DFT results

Crystal  System  Theory  Remark  Harmonic freq. (intensity-weighted avg.) [cm-1]
α-cristobalite SiO2(101) with 4.9 single silanols per nm²  band of the bend of CH bonded to two C (mixed with the rock of CH3 bonded to O; the 2nd highest in wavenumber of 8 such; 2 modes per cell) at the reacting site after the step O-H* + SiPh(OMe)3 → O-SiPh(OMe)2* + MeOH, 1.6 nm² cell  DFT (PBEsol)  such values missed their lab check in r2SCAN+rVV10; another conformer than in r2SCAN+rVV10; the product may have lower forms  1161